Calculated properties

Within r²SCAN-D4//ωB97X-D3(BJ), the gas-phase protolysis WO2(CH3O)Cl + CH3OH → WO2(CH3O)2 + HCl (remark: the same calculation in ωB97M-V missed its lab check on transition metals' reaction enthalpies) is found to have a Δ_rH(298 K) of 10.4 kJ mol⁻¹.

Within CCSD(T)//ωB97X-D3(BJ), vapor-phase HBr addition to MoO2Br2 producing MoO(OH)Br3 (remark: not checked against measurements) is found to have a Δ_rH(298 K) of 17.9 kJ mol⁻¹.

Within CCSD(T)//ωB97X-D3(BJ), the gas-phase ligand exchange TaH3Br2 + AlH3 → TaH4Br + AlH2Br (remark: not checked against measurements) is found to have a Δ_rH(298 K) of 53.9 kJ mol⁻¹.

the gas-phase protolysis Mo(CH2CHCH2)4 + HI → Mo(CH2CHCH2)3I + CH3CHCH2 was studied in PW6B95-D3(BJ)//ωB97X-D3(BJ) (remark: the same calculation in ωB97M-V missed its lab check on transition metals' reaction enthalpies), where its Δ_rH(298 K) equals -73.7 kJ mol⁻¹.